Simulation summary

Calculations on tetragonal SrAuZn$_{2}$Sn in I4mm, No. 107 with HSE06 yield a density of states within about 0.4 eV of the Fermi energy of 0.301 states/eV per atom.